Ge vacancy near the relaxed Si0.25Ge0.75(001)/SiO2 interface, at a depth of 6.1 Å in the Si0.25Ge0.75 from interface 2, with 3 Ge + 1 Si as nearest neighbors
functional: TASK
remark: one site in one model; one charge is only metastable; a nearby site is lower; a lower state of another sort isn't counted; the same calculation in HSE06 missed its lab check
transition level above valence band of Si0.25Ge0.75 (-2/-3): 0.86 eV